First-principles data

With PET-OMAD-S (machine-learned potential), we obtain for ordered LiZn0.5Cd0.5As in P-4m2, no. 115 a shear modulus (VRH average) of 35.13 GPa, an isotropic Young's modulus in the Voigt–Reuss–Hill (VRH) scheme of 86.53 GPa, a maximum zone-centre vibrational frequency of the computational cell of 342.8 cm-1, an E_mix (ref. LiZnAs and LiCdAs, both F-43m) of 6.857 meV/atom, a Poisson's ratio (Hill) of 0.232 and a longitudinal acoustic velocity (polycrystalline average) of 4.439 km s⁻¹.
With PET-OMAD-S (machine-learned potential), we obtain for ordered Cs0.5Rb1.5PdC2 in Cm, no. 8 a shear modulus (VRH average) of 13.24 GPa, an isotropic Young's modulus in the Voigt–Reuss–Hill (VRH) scheme of 35.07 GPa, a maximum zone-centre vibrational frequency of the computational cell of 1812 cm-1, an E_mix (ref. Rb2PdC2 and Cs2PdC2, both P-3m1) of 2.326 meV/atom, a Poisson's ratio (Hill) of 0.324 and a longitudinal acoustic velocity (polycrystalline average) of 3.527 km s⁻¹.
With SevenNet-l3i5 (machine-learned potential), we obtain for Cu in Fm-3m a shear modulus (VRH average) of 40.26 GPa, an isotropic Young's modulus in the Voigt–Reuss–Hill (VRH) scheme of 111.2 GPa, a C11 of 182.6 GPa, a C12 of 141.8 GPa, a C44 of 63.27 GPa and a Poisson's ratio (Hill) of 0.381. In experiments on Cu (Fm-3m), the shear modulus is 48.3 GPa (fcc), the Young's modulus is 123 GPa (fcc), the C11 is 169 GPa (cubic, single crystal, 298 K, adiabatic), the C12 is 121.4 GPa (cubic, single crystal, 298 K), the C44 is 75.4 GPa (fcc) and the Poisson's ratio is 0.36 (commercially pure).
With PET-OMAD-S (machine-learned potential), we obtain for Hf2VN3 in P-3m1, no. 164 a shear modulus (VRH average) of 129.4 GPa, an isotropic Young's modulus in the Voigt–Reuss–Hill (VRH) scheme of 332.4 GPa, a C11 of 402.6 GPa, a C12 of 162.4 GPa, a C13 of 198.1 GPa and a C33 of 391.0 GPa.
Calculations on L12 PtAu3 in Pm-3m, no. 221 with PET-OMAD-S (machine-learned potential) yield a shear modulus (VRH average) of 27.73 GPa, an isotropic Young's modulus in the Voigt–Reuss–Hill (VRH) scheme of 79.27 GPa, a maximum zone-centre vibrational frequency of the computational cell of 162.8 cm-1, an enthalpy of mixing ΔH_mix with respect to pure Fm-3m platinum and Fm-3m gold of 30.22 meV/atom, a Poisson's ratio (Hill) of 0.429 and a longitudinal acoustic velocity (polycrystalline average) of 3.355 km s⁻¹.
With PET-OMat-S (machine-learned potential), we obtain for MoAl2 in P6/mmm, no. 191 a shear modulus (VRH average) of 71.56 GPa, an isotropic Young's modulus in the Voigt–Reuss–Hill (VRH) scheme of 184.9 GPa, a C11 of 255.9 GPa, a C12 of 134.4 GPa, a C13 of 43.65 GPa and a C33 of 380.4 GPa.
Calculations on AgPb3 in Pm-3m, no. 221 with PET-OMAD-S (machine-learned potential) yield a shear modulus (VRH average) of 7.81 GPa, an isotropic Young's modulus in the Voigt–Reuss–Hill (VRH) scheme of 22.21 GPa, a maximum zone-centre vibrational frequency of the computational cell of 76.67 cm-1, a Poisson's ratio (Hill) of 0.421, a longitudinal acoustic velocity (polycrystalline average) of 2.253 km s⁻¹ and a transverse acoustic velocity vT in polycrystalline form of 0.831 km s⁻¹.
Calculations on LiAg2Si in Fm-3m, no. 225 with PET-OMAD-S (machine-learned potential) yield a shear modulus (VRH average) of 32.21 GPa, an isotropic Young's modulus in the Voigt–Reuss–Hill (VRH) scheme of 86.15 GPa, a C11 of 103.3 GPa, a C12 of 80.73 GPa, a C44 of 62.77 GPa and a Poisson's ratio (Hill) of 0.337.